DFT results

At the r2SCAN meta-GGA level, the recoil ejection of OH from the surface of hydroxylated m-HfO2(-111) (terminal OH 2.3 nm⁻², bridging OH 2.3 nm⁻²) (OH launched as a whole along the outward normal, its O having 2 bonds to surface Hf and lying 1.22 Å below the outermost atom, 1.31 nm² surface cell, T = 0 K) (remark: not checked against measurements) shows an energy to remove a neutral OH fragment to infinity without any relaxation of 6.78 eV.
According to HSE06 hybrid DFT, a Br_O center in tetragonal PbTiO3 (lattice site of multiplicity 1 and Wyckoff letter b, bonded to 1 Ti, bond lengths averaging 1.76 Å) has a shortest Br–Ti bond length, q = +1 of 2.50 Å, a Br displacement from the ideal lattice site, charge state +1 of 0.01 Å, a shortest Br–Ti bond length, q = 0 of 2.46 Å and a Br displacement from the ideal lattice site, charge state 0 of 0.03 Å.
At the r2SCAN meta-GGA level, interstitial H (charge -1) in amorphous In-Zn oxide (In:Zn = 1:2) (remark: not checked against measurements; a learned potential made the glass; with the core hole its sign may differ; some sites may ionize in a larger cell; some sites aren't minima in HSE06; some sites include a lasting rearrangement of the glass; most sites probably have a lower form) shows a site-to-site 1σ variation in the initial-state O 1s CLS for 28 sites, each an average over O within 4 Å of the defect, relative to the same atoms without the defect of 0.08 eV.
At the r2SCAN-D4/SMD//B3LYP-D4 level, the aqueous oxidation of the Si-Si bond of SiF3-SiH2CH3 (a cluster model of carbon-doped silicon) by peracetic acid (3 more waters included explicitly, 1 mol dm⁻³ etchant, oxidation proceeds stepwise) (remark: this method missed its lab check) shows a Gibbs free energy of the reactant complex relative to the separated reactants at 25 °C of 23.7 kJ mol⁻¹, an activation free energy ΔG‡ from the isolated reactants to TS1 at 25 °C (H transfer with formation of the Si-O bond) of 29.7 kJ mol⁻¹, a free energy of the adduct intermediate relative to the isolated reactants at 25 °C of 20.0 kJ mol⁻¹, a ΔG(TS2) vs. separated reactants (Si–O formation, Si–Si and O–O scission, H transfer, 25 °C) of 8.8 kJ mol⁻¹ and a Gibbs energy ΔG of the post-reactive complex relative to the reactants at infinite separation (25 °C) of -522.6 kJ mol⁻¹.
According to r2SCAN meta-GGA, PtAl2 (space group Fm-3m, No. 225) (fluorite structure, equibiaxial tensile strain in the (111) plane, relaxed along the plane normal) has a small-strain biaxial modulus of 205 GPa.
At the rev-vdW-DF2//r2SCAN+rVV10 level, the removal of one surface atom as CF2(g) on initially bare diamond(100), with symmetric dimers (2×1), after adsorbing 7.9 HF per nm² (surface area of 1.01 nm² per cell) (remark: not checked against measurements; an upper bound; r2SCAN+rVV10's magnetism here may be an artefact) shows a removal energy at the easiest site found, with any ligands taken from the surface of 8.40 eV.
According to harmonic transition-state theory on RPBE//rev-vdW-DF2, the reaction Ti(N(CH3)2)3(Cp)* → Ti(CH3NCH2)(N(CH3)2)2(Cp)* + H* on Si-terminated C54-TiSi2(111) precovered with 4.4 I per nm² (in-plane cell area 1.82 nm²) (remark: may be too fast, as any rise to the separated fragments isn't counted) has a log10 of the probability of reaction per impinging gas molecule at 300 °C, provided the layer does not block it of -24.1.
At the DFT (PBEsol) level, Ti2AlN (space group P6_3/mmc, No. 194) (MAX phase, uniaxial tension along [0001], all other stress components relaxed) (remark: the same calculation in r2SCAN missed its lab check) shows a theoretical tensile strength, taken at the first true-stress peak of 29.7 GPa.
At the harmonic transition-state theory on r2SCAN+rVV10//rev-vdW-DF2 level, the reaction AlH3(N(CH3)3)* → AlH2(N(CH3)3)* + H* on Al/Rh-terminated RhAl(110) precovered with 15.8 Rh per nm² (in-plane cell area 1.01 nm²) (remark: the same calculation in rev-vdW-DF2 missed its lab check on clean surfaces' barriers; an adsorbed state may be short-lived; it may split as it lands; may be too fast, as any rise to the separated fragments isn't counted) shows a lg(k_fwd/s⁻¹) at 200 °C of 12.9, a lg(k_fwd/s⁻¹) at 300 °C of 12.9 and a lg(k_fwd/s⁻¹) at 400 °C of 12.9.
At the LAK on r2SCAN geometries level, an O atom (bonded to 3 In and 1 Ga at 1.85 to 2.60 Å) in amorphous In-Ga oxide (In:Ga = 3:1) (defect-free, quenched sample 5) (remark: such values missed their lab check; a learned potential made the glass) shows an electric quadrupole coupling constant C_Q of the O-17 nucleus of 3.60 MHz.
At the DFT-LDA level, perovskite (SrZrO3)_8 containing 1 substitutional Zn at Sr positions (stress-free, space group Pm, pseudocubic axes a ≤ b ≤ c, single domain at 0 K and fixed strain) (remark: the same calculation in r2SCAN+rVV10 missed its lab check) shows a smallest eigenvalue of the static dielectric tensor of 26.0, an intermediate principal static relative permittivity of 29.2 and a static dielectric constant εs (largest principal component) of 30.6.
According to ωB97X-D3(BJ), the transition state of the gas-phase ligand exchange TiHCpCl2 + SiH4 → TiH2CpCl + SiH3Cl (singlet reaction channel) has a Ti-Cl distance (breaking bond) of 2.43 Å, a MBO(Ti–Cl) for the breaking bond of 0.57, a Si-H distance (breaking bond) of 1.68 Å, a MBO(Si–H) for the breaking bond of 0.42, a d(Ti–H) of the forming bond of 1.74 Å and a Ti–H Mayer bond order (forming bond) of 0.49.